First-principles data

zinc-blende GaAs (F-43m), Te on As's site, in its lowest form at each charge by hybrid DFT (HSE06) -> elastic dipole P at charge +1, Fermi level at the valence band maximum, with Pij = P δij (positive for expansion of the host) 6.2 eV
zinc blende aluminum arsenide, zinc interstitial (Zn_i), in the lowest form on its migration path by hybrid DFT (HSE06) (remark: not checked against measurements) -> elastic dipole P at charge +2, Fermi level at the valence band maximum, with Pij = P δij (positive for expansion of the host) 6.1 eV
calcium fluoride (Fm-3m, #225), hafnium interstitial (Hf_i), in the lowest form on its migration path by hybrid DFT (HSE06) (remark: a rival form or path lies close; the supercell may bias an open shell's anisotropy; not checked against measurements) -> elastic dipole P at charge +2, Fermi level at the valence band maximum, with Pij = P δij (positive for expansion of the host) 12.2 eV
zinc-blende GaP (F-43m), interstitial Ti, in the lowest form on its migration path by hybrid DFT (HSE06) (remark: not checked against measurements) -> elastic dipole P at charge +1, Fermi level at the valence band maximum, with Pij = P δij (positive for expansion of the host) 6.5 eV
boron nitride (F-43m, #216), boron-site magnesium (MgB), in its lowest form at each charge by DFT (r2SCAN) (remark: not checked against measurements) -> elastic dipole P at charge -1, Fermi level at the valence band maximum, with Pij = P δij (positive for expansion of the host) 25.0 eV